DFT results

[r²SCAN] Mg9PtAu6 in Pm-3m, (110) surface plane (remark: on the Mg5PtAu2 side of (110), next to Pt): r2SCAN dissociative adsorption energy of H2 (adjacent fragments) = -0.62 eV
[r²SCAN] murashkoite (iron(III) phosphide), (011) surface plane (remark: on (011), next to Fe): r2SCAN dissociative adsorption energy of H2 (adjacent fragments) = 0.20 eV